Crystal & Case & Method & Remark & Estimated outward kinetic energy of the ejected Cu atom after a recoil of 8.228 eV [eV] & Estimated outward kinetic energy of the ejected Cu atom after a recoil of 10.22 eV [eV] \\
\hline
initially bare Cu(111), then modified (added N: 4.6 per nm²) & recoil ejection of CuN from the surface, kick along the outward normal to the group CuN as a whole with ligands that it shared with its neighbours, which has 8 Cu-Cu, 1 Cu-N and 3 N-Cu bonds to the surface and whose Cu lies 0.27 Å below the highest atom, 0.66 nm² cell at 0 K & r2SCAN molecular dynamics & not checked against measurements & 0.51 & 2.52 \\